Si, (110) facet, d_slab = 3.8 Å, hydrogen termination | PBE (remark: doubtful: it includes the strain energy of another functional's geometry) | surface energy relative to the bulk and H2 molecules 0.133 J/m²
SiGe (Iba2), (100) facet, d_slab = 13.5 Å, hydrogen termination | r²SCAN (remark: doubtful: it includes the strain energy of another functional's geometry) | surface energy relative to the bulk and H2 molecules 0.146 J/m²
SnSi3 (P3m1), (11-20) facet, d_slab = 8.0 Å, hydrogen termination | LDA (remark: doubtful: it includes the strain energy of another functional's geometry) | surface energy relative to the bulk and H2 molecules 0.004 J/m²
Ge3Si (P63mc), (10-10) facet, d_slab = 10.3 Å, hydrogen termination | PBEsol | surface energy relative to the bulk and H2 molecules 0.291 J/m²
Ge2Si (C2/c), (001) facet, d_slab = 6.5 Å, hydrogen termination | r²SCAN | surface energy relative to the bulk and H2 molecules 0.220 J/m²
R8 Ge, (11-20) facet, d_slab = 17.5 Å, hydrogen termination | MACE-MPA-0 (machine-learned potential) | surface energy relative to the bulk and H2 molecules 0.258 J/m²
SnSi2 (I41/amd), (101) facet, d_slab = 12.0 Å, hydrogen termination | PBEsol | surface energy relative to the bulk and H2 molecules 0.207 J/m²
GeSi5 (P3m1), (11-20) facet, d_slab = 5.9 Å, hydrogen termination | PBE | surface energy relative to the bulk and H2 molecules 0.157 J/m²
3C-SiC (F-43m), (110) surface, 9.3 Å film, hydrogen-capped | LDA (remark: doubtful: it includes the strain energy of another functional's geometry) | surface energy relative to the bulk and H2 molecules -0.228 J/m²
Ge5Si (Imm2), (010) facet, d_slab = 18.2 Å, hydrogen termination | optB88-vdW (remark: doubtful: it includes the strain energy of another functional's geometry) | surface energy relative to the bulk and H2 molecules 0.376 J/m²
SnSi2Ge3 (Imm2), (010) surface, 18.2 Å film, hydrogen-capped | PET-OMat-S+D3(BJ) (machine-learned potential) | surface energy relative to the bulk and H2 molecules 0.347 J/m²
zinc blende SnGe, (110) facet, d_slab = 4.3 Å, hydrogen termination | PBE | surface energy relative to the bulk and H2 molecules 0.291 J/m²
SnSiGe2 (Pmn21), (100) facet, d_slab = 4.1 Å, hydrogen termination | MACE-MPA-0 (machine-learned potential) | surface energy relative to the bulk and H2 molecules 0.200 J/m²
SnGeSi (P3m1), (11-20) surface, 6.2 Å film, hydrogen-capped | PBE (remark: doubtful: it includes the strain energy of another functional's geometry) | surface energy relative to the bulk and H2 molecules 0.150 J/m²
SnGe2C3 (Imm2), (010) facet, d_slab = 10.0 Å, hydrogen termination | r²SCAN | surface energy relative to the bulk and H2 molecules -0.265 J/m²
Ge4Si (C2/m), (001) surface, 16.5 Å film, hydrogen-capped | PBE | surface energy relative to the bulk and H2 molecules 0.532 J/m²